First-principles data

antipolar o-ZrO$_{2}$ (Pbca) with 6.25% Gd cation substitution compensated by 1.56% vacancies on the O sublattice, clamped to the polar phase's (001) plane at +2% biaxial strain, in its own lowest orientation, one quasi-random Zr30Gd2O63 cell | LDA (remark: not checked against measurements) | relative energy (polar Pca2_1 film = 0): -19.5 meV per formula unit
the reactant complex of the gas-phase ligand exchange AlCl3 + Si2H6 → AlHCl2 + SiH3SiH2Cl, singlet | PW6B95-D3(BJ)//ωB97X-D3(BJ) (remark: not checked against measurements) | H(298 K) − ΣH(free reactants, 298 K): -37.1 kJ/mol
aqueous half-reaction [Cu(C3H6NO3)(H2O)4]⁺ + e⁻ ⇌ [Cu(C3H6NO3)(H2O)2] + 2 H2O, ligand, in any protonation state: L-serinate | PBE0-D3(BJ)/SMD//B3LYP-D4 with 12 explicit outer waters (remark: the method's mean absolute error on like measurements is 0.19 V) | E°_red (vs. SHE): 0.06 V
elementary step CH* -> C* + H* on the Mo(321) surface | RPBE//rev-vdW-DF2 (remark: not checked against measurements) | reaction energy for separately adsorbed reactants and products: -0.20 eV
the gas-phase reaction PCl5 → PCl4 + Cl | r2SCAN-D4//PBE0-D3(BJ) | bond dissociation enthalpy (BDE) at 298 K: 218.5 kJ/mol
OH adsorbed on Ir(111), 1.03 nm² cell | rev-vdW-DF2 | E$_{f}$ per adsorbate at 1.0 nm⁻² (average, referenced to H$_{2}$O(g) and H$_{2}$(g)): 0.20 eV | E$_{f}$ per adsorbate at 15.5 nm⁻² (average, referenced to H$_{2}$O(g) and H$_{2}$(g)): -0.07 eV
am-InGaZnO$_{4}$, O atom (bonded to 2 In and 1 Ga; 3.11 Å from the defect) at an O vacancy (charge 0; the missing O was bonded to 3 In and 1 Zn; nearest metals Zn at 1.6 Å, In at 2.0 Å, In at 2.3 Å, In at 2.5 Å and Zn at 3.0 Å) | HSE06 on r2SCAN geometries (remark: such values missed their lab check; a learned potential made the glass) | ¹⁷O quadrupole coupling C_Q (eQV_zz/h): 4.82 MHz
gas-phase dissociative ionization e⁻ + SiF2(OtBu) → SiF2⁺ + OtBu + 2 e⁻ | ωB97M-V//ωB97X-D3(BJ) (remark: not checked against measurements) | thermochemical reaction threshold ΔE(0 K): 13.52 eV
non-crystalline In–Ga–Zn oxide with [In]:[Ga]:[Zn] = 1:1:4, O atom (neighbours Ga at 1.86 Å (which has 4 O), Zn at 1.90 Å (4 O), Zn at 1.96 Å (4 O), Zn at 2.09 Å (5 O)), defect-free, quenched sample 1, 1 eV broadening, energy scale calibrated to ZnO's measured peak | LAK with a full core hole on r2SCAN geometries (remark: such values missed their lab check; a learned potential made the glass) | oxygen K-edge XAS onset (0.25 Mb cross-section threshold): 532.94 eV | normalized first moment of the O K-edge XAS spectrum over 528–548 eV: 538.81 eV | energy position of peak 1 of 2 in the O K-edge X-ray absorption near-edge structure: 536.4 eV | energy of the 2nd of 2 maxima in the oxygen K-edge X-ray absorption spectrum: 538.1 eV
Pt-substitutional S in freestanding ML 1T-PtS$_{2}$ | r2SCAN+rVV10 (remark: such values missed their lab check) | E(+/2+) - E$_{VBM}$: -0.70 eV | E$_{CBM}$ - E(+/2+): 2.76 eV | Fermi-level position of the +2/+1 charge-state transition, with the vacuum level as zero: -7.38 eV | E(0/+) - E$_{VBM}$: 0.50 eV | E$_{CBM}$ - E(0/+): 1.56 eV | Fermi-level position of the +1/0 charge-state transition, with the vacuum level as zero: -6.18 eV
intermediate in the gas-phase addition of BH$_{3}$ to VOCl$_{3}$ to form VH(BH$_{2}$O)Cl$_{3}$, singlet, with both the old and the new bonds | PBE0-D3(BJ)//ωB97X-D3(BJ) (remark: not checked against measurements) | H(298 K) − ΣH(free reactants, 298 K): -47.3 kJ/mol
reaction NH3* → NH2* + H* on Ru(0001) precovered with 1.3 dmbd per nm², 1.59 nm² cell, dmbd: 2,3-dimethylbutadiene | r2SCAN+rVV10//rev-vdW-DF2 (remark: the same calculation in rev-vdW-DF2 missed its lab check on clean surfaces' barriers; any barrier to entering the layer is left out) | E$_{TS}$ relative to the gas-phase reactant: 0.15 eV